Simulation summary

- trigonal Al$_3$Ir$_2$ in P$\bar{3}$m1: r2SCAN+rVV10 DOS near E$_F$ (about ±0.2 eV) 0.498 states/eV per atom
- tetragonal Ni$_6$SiGa in P4/mmm: r²SCAN (remark: doubtful: the average over energy may be far from the value at the Fermi level itself, and can even change the other way) DOS near E$_F$ (about ±0.2 eV) 0.570 states/eV per atom
- tetragonal CuAuPtTi in I$\bar{4}$m2: SG4 DOS near E$_F$ (about ±0.2 eV) 0.792 states/eV per atom, ⟨v$_F$⟩ 1.621 10⁵ m/s, intraband plasma frequency ω$_p$ (isotropic average) 1.857 eV, bare in-plane plasma frequency ω$_p$,ab 2.065 eV, Drude plasma energy ħω_p along the c axis 1.349 eV, orientation-averaged ρλ product 36.58 10⁻¹⁶ Ω m²
- orthorhombic RhIrBa in Imma: r²SCAN DOS near E$_F$ (about ±0.2 eV) 1.030 states/eV per atom, intraband plasma frequency ω$_p$ (isotropic average) 3.702 eV, orientation-averaged ρλ product 13.27 10⁻¹⁶ Ω m²
- NiAs-type iron telluride: r²SCAN DOS near E$_F$ (about ±0.2 eV) 0.877 states/eV per atom, ⟨v$_F$⟩ 3.274 10⁵ m/s, spin polarization near E$_F$ -41.70 %, maximum atom-resolved spin moment 2.835 μB [lab value: FeTe (P4/nmm): ordered moment 2.3 μB (for Fe, approximate)]
- tetragonal Zr$_2$Ge in P4/nmm: r2SCAN+rVV10 DOS near E$_F$ (about ±0.2 eV) 0.619 states/eV per atom
- tetragonal BiSn$_2$Ca in P4/mmm: PBEsol+D3(BJ) DOS near E$_F$ (about ±0.2 eV) 0.544 states/eV per atom
- cubic SnCoFeCr in F$\bar{4}$3m: GGA-PBEsol (remark: doubtful) DOS near E$_F$ (about ±0.2 eV) 1.428 states/eV per atom, ⟨v$_F$⟩ 1.154 10⁵ m/s, Hill-averaged shear modulus G$_H$ 59.97 GPa, E$_{VRH}$ 160.8 GPa, single-crystal elastic constant C11 215.4 GPa, single-crystal elastic constant C12 144.3 GPa
- tetragonal NbTa$_2$HfC$_4$ in P4/mmm: r²SCAN DOS near E$_F$ (about ±0.2 eV) 0.299 states/eV per atom
- cubic CoFeCrSi in F$\bar{4}$3m: vdW-DF-cx DOS near E$_F$ (about ±0.2 eV) 0.760 states/eV per atom, ⟨v$_F$⟩ 1.420 10⁵ m/s, spin polarization near E$_F$ 99.06 %, maximum atom-resolved spin moment 1.615 μB
- orthorhombic Sb$_3$GaN$_2$As$_2$ in Amm2, using the In$_3$GaN$_2$As$_2$ cell parameters: GGA-PBEsol DOS near E$_F$ (about ±0.2 eV) 0.452 states/eV per atom
- trigonal B$_4$N$_2$PAs in P3m1, shear strain of +0.75% between the [11$\bar{2}$0] and [0001] directions: revTPSS DOS near E$_F$ (about ±0.2 eV) 0.072 states/eV per atom
- Sc2AsTe in P63/mmc, -1% biaxial strain in the (0001) plane: r2SCAN+D3(BJ)-ATM DOS near E$_F$ (about ±0.2 eV) 0.508 states/eV per atom, total energy per atom referenced to zero strain 2.012 meV/atom, average of the two in-plane principal stresses (tension taken as positive) -1.484 GPa
- hexagonal SnInSb in P6$_3$mc, uniaxially strained by -1.2% along [0001]: mBEEF (remark: doubtful) DOS near E$_F$ (about ±0.2 eV) 0.398 states/eV per atom
- tetragonal LiRh$_2$Zr in P4/mmm: GGA-PBEsol DOS near E$_F$ (about ±0.2 eV) 0.455 states/eV per atom, ⟨v$_F$⟩ 5.024 10⁵ m/s
- tetragonal ZnCaGe in P4/nmm: TPSS DOS near E$_F$ (about ±0.2 eV) 0.176 states/eV per atom